DFT results

MnCoAlSi (space group F-43m); PBE (remark: doubtful); DOS within ~0.4 eV of EF: 0.695 states/eV per atom
SnPtSSe3 (space group P3m1), P substituting for Se (site 1 of 3), 1 in 12; PBE+rVV10L; DOS within ~0.4 eV of EF: 0.235 states/eV per atom
TiPdAlAs (space group Pmn21), Zn substituting for Pd, 25% Zn; PBE; DOS within ~0.4 eV of EF: 0.738 states/eV per atom
RuO2 (space group Pa-3); PBEsol; DOS within ~0.4 eV of EF: 0.486 states/eV per atom
Ta3NbSi4C8 (space group I-4m2), neutral antisite Si on the Ta sublattice (Si_Ta) (site 2 of 2), 32-atom supercell; PBE; DOS within ~0.4 eV of EF: 0.477 states/eV per atom
breithauptite (NiSb), (11-20) face, 7.8 Å slab; LDA; DOS within ~0.4 eV of EF: 0.632 states/eV per atom
B2 RuTi; revTPSS; DOS within ~0.4 eV of EF: 0.273 states/eV per atom
delta-AuSn (space group P63/mmc), Cd substitutional on Sn (Cd_Sn), 1 in every 16 substituted; BLYP; DOS within ~0.4 eV of EF: 0.343 states/eV per atom
WSnS2Te2 (space group Imm2); PBEsol; DOS within ~0.4 eV of EF: 0.451 states/eV per atom
Ti3IrSi4 (space group Pm); RPBE; DOS within ~0.4 eV of EF: 0.538 states/eV per atom
Au2PbP2 (space group Cmcm), S substitutional on P (S_P), 1 in every 12 substituted; r²SCAN+rVV10; DOS within ~0.4 eV of EF: 0.323 states/eV per atom
Hf2ZrTa3N6 (space group P-62m); PBE; DOS within ~0.4 eV of EF: 0.349 states/eV per atom; VRH shear modulus G: 170.4 GPa; E_VRH: 427.7 GPa; max. Γ phonon freq. (computed cell): 644.1 cm-1; ΔE_mix vs. P-6m2 ZrTaN2 and P-6m2 HfTaN2: -0.130 meV/atom
Sn2SiGe3 (space group P3m1), Sb substitutional on Ge (Sb_Ge) (next to 1 Si and 3 Sn), 1 in every 12 substituted; r²SCAN+SOC; DOS within ~0.4 eV of EF: 0.148 states/eV per atom
NbWSe2Te2 (space group P-6m2), Sb substituting for Te, 25% Sb; r²SCAN+rVV10; DOS within ~0.4 eV of EF: 0.386 states/eV per atom
Si3CGe2 (space group Cm); r2SCAN; DOS within ~0.4 eV of EF: 0.090 states/eV per atom
CoNi3Si8 (space group Pmmm); LAK; DOS within ~0.4 eV of EF: 0.151 states/eV per atom
In2GaTe2Se (space group P3m1); optB86b-vdW; DOS within ~0.4 eV of EF: 0.393 states/eV per atom
ZrN (space group P63/mmc), Hf substituting for Zr, 25% Hf; PBEsol; DOS within ~0.4 eV of EF: 0.277 states/eV per atom
Hf2CoCu (space group P4/mmm), neutral Cu vacancy, 32-atom cell; r2SCAN; DOS within ~0.4 eV of EF: 0.827 states/eV per atom
ZrPtS2Se2 (space group P3m1), Cl substituting for S (next to 3 Zr), 1 in 8; rev-vdW-DF2; DOS within ~0.4 eV of EF: 0.210 states/eV per atom
RuRhAl2 (space group P4/mmm), neutral Rh vacancy (V_Rh), 32-atom supercell; r2SCAN (remark: doubtful); DOS within ~0.4 eV of EF: 0.375 states/eV per atom
ZrWAlC (space group P-6m2), Ta substituting for Zr, 1 in 8; PBE; DOS within ~0.4 eV of EF: 0.491 states/eV per atom
fluorite-type NiSi2, As substitutional on Si (As_Si), 1 in every 16 substituted; PBEsol; DOS within ~0.4 eV of EF: 0.285 states/eV per atom
NbW (space group Pm-3m); PBE; DOS within ~0.4 eV of EF: 0.687 states/eV per atom; directionally averaged bare plasma frequency: 8.097 eV; ⟨ρλ⟩ (orientational average): 6.837 10⁻¹⁶ Ω m²; mixing energy relative to Nb and W in the Im-3m structure: -43.72 meV/atom